MgTiO3 in P-1 | r²SCAN | n-type DOS effective mass 5.2 m_e | effective DOS N_c (T = 300 K) 3e+20 per cm³ | energy separation between the two lowest conduction bands 0.55 eV | hole effective mass 3.3 m_e | m_dh* 3.7 m_e | valence-band effective DOS at 300 K 1.8e+20 per cm³
orthorhombic Ag8In4Ga in Pmm2 | r²SCAN | interband part of Im ε(ω) at a photon energy of 0.5 eV 164 | interband part of Im ε(ω) at a photon energy of 0.75 eV 94 | interband part of Im ε(ω) at a photon energy of 1 eV 51 | interband part of Im ε(ω) at a photon energy of 1.25 eV 31 | interband part of Im ε(ω) at a photon energy of 1.5 eV 21 | interband part of Im ε(ω) at a photon energy of 2 eV 12
monoclinic Sc4GeSbSe2 in P2/m | r²SCAN | electric field gradient V_zz at Ge 0.48 ×10²¹ V/m² | EFG asymmetry (Ge) 0.91 | magnitude of C_Q(Ge) 2.26 MHz | highest-frequency Ge NQR line 0.351 MHz | electric field gradient V_zz at Sb -1.17 ×10²¹ V/m² | EFG asymmetry (Sb) 0.63
trigonal Ti4Sn2BN in P-3m1 | r²SCAN | L* 78 | CIELAB a* (+ red, − green) 0.00 | CIE 1976 b* coordinate 2 | metric chroma C*_ab 2
monoclinic K3Er2YSe6 in C2/m | r2SCAN+rVV10 | energy spacing of the two uppermost valence bands 0.00 eV
orthorhombic LaGaOSe2 in Pca2_1 | r²SCAN | magnitude of C_Q(Ga) 31.8 MHz | highest-frequency Ga NQR line 16.5 MHz | electric field gradient V_zz at O 0.25 ×10²¹ V/m² | EFG asymmetry (O) 0.18 | magnitude of C_Q(O) 0.157 MHz | highest-frequency O NQR line 0.047 MHz
rhombohedral SrMgBiI in R-3m | r2SCAN+rVV10 shifted to the HSE06 gap | refractive index perpendicular to the c axis at 589 nm 3.26 | c-axis refractive index at 589 nm 2.90
tetragonal MgFeGe4 in I4/mcm | r²SCAN | electric field gradient V_zz at Ge -6.53 ×10²¹ V/m² | EFG asymmetry (Ge) 0.70 | magnitude of C_Q(Ge) 31.0 MHz | highest-frequency Ge NQR line 4.95 MHz